First-principles data

- gaseous SiBr(NMe2), name: bromo(dimethylamido)silicon: ωB97X-D3(BJ) Si Hirshfeld charge 0.21 e, Br Hirshfeld charge -0.16 e, partial charge of the N(CH₃)₂ ligand by Hirshfeld partitioning -0.05 e
- gas-phase reaction SiMe3(dmae) → SiMe3 + dmae, dmae: 2-dimethylaminoethoxo: r2SCAN-D4//PBE0-D3(BJ) (remark: not checked against measurements) bond dissociation enthalpy (BDE) at 298 K 432.6 kJ/mol
- Cl substituting for Co at the Σ5 (310)[001] symmetric tilt grain boundary in fluorite CoSi2, one solute atom per 0.89 nm²: PBEsol (remark: not checked against measurements; the fracture surfaces are metastable) solute-induced change in the work of separation per solute atom in the Rice-Wang model, solute staying where cleavage leaves it (negative = embrittling) -4.57 eV
- O-covered Mo(110) (0.50 ML, threefold sites, 2×1), C atom (bonded to 3 H and N; C-N 1.45 Å) of intact adsorbed HfCp(NMe2)3, θ = 0.89 nm⁻²: r2SCAN on r2SCAN+rVV10 geometries (remark: at best metastable, as a reacted form is lower) Bader effective charge of carbon in the ground state 0.42 e
- amorphous SiO₂ surface with an OH density of 4.1 nm⁻², reaction O-[C5H13O2Si]* + HfCp2Me2 → O-Hf(C5H5)2Me* + [C5H13O2Si]Me (HfCp2Me2 = bis(cyclopentadienyl)dimethylhafnium) at a full inhibitor layer of trimethoxy(propyl)silane (bound by Si(nPr)(OMe)3 + H* → SiC5H13O2* + CH4O; 2.8 per nm²), in-plane cell area 1.45 nm², pressure of the gas 10 Pa: transition-state theory on ωB97M-V//r2SCAN+rVV10 (remark: not checked against measurements; from a constrained structure, not a true saddle; one patch of a glass that a learned potential made; the slab has a lower form; with estimated vibrations) Ea(from adsorbed state, 250 °C) in the Arrhenius rate law 3.02 eV, log10(k/s⁻¹) from the adsorbed state at 250 °C -17.1, log10 of the reactive sticking probability at 250 °C -29.2
- H loss from cyclo[CH₂CH₂CH₂CH₂CH₂CH]* to the surface, giving cyclo[CH₂CH₂CH₂CH₂CHCH]* + H*, on W(110): r2SCAN+rVV10//rev-vdW-DF2 (remark: not checked against measurements) reaction energy with each species adsorbed separately -1.11 eV
- amorphous HfO₂ surface with an OH density of 6.7 nm⁻², reaction [C4H9S]* + HfCp2Cl2 → Cl* + [C4H9S]Hf(C5H5)2Cl (HfCp2Cl2 = dichlorobis(cyclopentadienyl)hafnium) at a full inhibitor layer of butanethiol (bound by BuSH + OH* → C4H9S* + H2O; 3.3 per nm²), in-plane cell area 1.19 nm², pressure of the gas 10 Pa: transition-state theory on HSE06-D3(BJ)//r2SCAN+rVV10 (remark: not checked against measurements; one patch of a glass that a learned potential made; the separated products may be too high; with estimated vibrations) Arrhenius activation energy for product desorption into the gas phase at 250 °C 1.24 eV, base-10 logarithm of the product desorption rate constant in s⁻¹ at 250 °C 8.6
- amorphous InGaZnO₄ generated with a cooling rate of 3 K/ps, O atom (neighbours In at 2.19 Å (which has 4 O), In at 2.20 Å (5 O), In at 2.22 Å (5 O), In at 2.30 Å (6 O); 2.65 Å from the defect) at an O vacancy holding one H (charge +1; as H on metal; the missing O was bonded to 2 In and 1 Zn; nearest metals Zn at 1.8 Å, In at 2.1 Å, In at 2.1 Å, Ga at 3.3 Å and Zn at 3.5 Å): HSE06 ΔSCF on r2SCAN geometries (remark: not checked against measurements; a learned potential made the glass; without the cell's charged background, about 0.2 eV higher per unit of positive charge) O 1s chemical shift in binding energy, referenced to the average of all O sites in the defect-free film 0.12 eV
- OH-terminated amorphous Al₂O₃ (7.2 OH nm⁻²), W atom (in C12H31N4W; bonded to 4 N, and to O of the surface) of reacted W(NtBu)2(NMe2)2 (turned into C12H31N4W (with H from the slab, on O)), θ = 0.45 nm⁻²: HSE06 ΔSCF on r2SCAN+rVV10 geometries (remark: not checked against measurements; one small patch, and a learned potential made the glass; the surface is metastable, as it has a lower form; other products may be lower; less sure for a transition metal in a compound) core-level W 4f7/2 binding-energy shift (relative to W bonded to 4 N in gaseous W(NtBu)2(NMe2)2) 0.67 eV
- uncovered (111) face of copper, surface Cu atom (bonded to 9 Cu, and to F of the adsorbate; level with the adsorbate-free surface's top heavy atom; one of 7 alike) beside reacted BrF3 (split into Br (on Cu) and 3 × F (on Cu)), θ = 1.14 nm⁻²: r2SCAN+rVV10 (remark: other products may be lower) minimum Cu–Cu bond length 2.44 Å, length of the longest copper–copper bond 2.58 Å, copper–fluorine bond distance to the adsorbate 2.08 Å
- Ruddlesden-Popper Sr3Ti2O7 with 2 Zr for Ti in 2 formula units, lowest arrangement found, stress-free, space group P21/m: r2SCAN+rVV10 (remark: not checked against measurements; its symmetry isn't settled) calculated band-gap energy 3.09 eV
- amorphous In-Ga oxide (In:Ga = 3:1), O atom (bonded to 2 In and 1 Ga; 1.70 Å from the defect) at an O vacancy holding two H (charge +2; as one H on metal and a hydroxyl; the missing O was bonded to 1 In and 2 Ga; nearest metals Ga at 1.7 Å, Ga at 2.2 Å, In at 2.4 Å, In at 3.2 Å and Ga at 3.4 Å): HSE06 on r2SCAN geometries (remark: such values missed their lab check; a learned potential made the glass; includes a lasting rearrangement of the glass; the sign means little, as η is near 1) ¹⁷O quadrupole coupling constant (C_Q) -2.59 MHz
- (0001) face of AlN with three quarters of its outermost aluminum atoms bound to NH₂ and the remainder to NH₃, Cl atom (bonded to Al of the surface; accepting 4 H bonds from N) of reacted Si2Cl6 (split into Cl5H2NSi2 (with NH2 from the slab, with no bond to the surface) and Cl (on Al)), θ = 1.00 nm⁻²: HSE06 ΔSCF on r2SCAN+rVV10 geometries (remark: not checked against measurements; the slab has an unscreened polarization field; other products may be lower) Cl 2p3/2 core-electron binding energy shift (ΔCEBE) relative to Cl bound to Si in an isolated Si₂Cl₆ molecule -3.55 eV
- third transition state in the aqueous cleavage of the Si-O bond of SiF3-OSi(CH3)3 (a cluster model of a silylated oxide or low-k film) by H3PO4, 3 further explicit waters, etchant at 1 mol/L, associative path; at this point: H transfer: ωB97M-V/SMD//B3LYP-D4 Si-O Wiberg bond order (bond to the leaving group) 0.52, charge of the central Si in Knizia's intrinsic atomic orbital scheme 1.95 e, q_IAO(leaving O) -0.92 e
- gaseous Si(NH2)4, name: tetraaminosilane: ωB97M-V without VV10//ωB97X-D3(BJ) μ 0.00 D
- α-Si₃N₄ (space group No. 159), substitutional P on the N site, Wyckoff position 6c, coordinated by 3 Si at an average distance of 1.73 Å: DD-RSH-CAM shortest P–N bond length, q = +4 1.85 Å, magnitude of the P displacement from its lattice site for defect charge +4 1.93 Å, shortest P–N bond length, q = +3 1.81 Å, magnitude of the P displacement from its lattice site for defect charge +3 1.08 Å, shortest P–N bond length, q = +2 1.92 Å, magnitude of the P displacement from its lattice site for defect charge +2 1.00 Å